Simulation summary

4H-PbI2 (space group P63mc) by r²SCAN+rVV10 => total magnetic moment per atom 0.00 μB/atom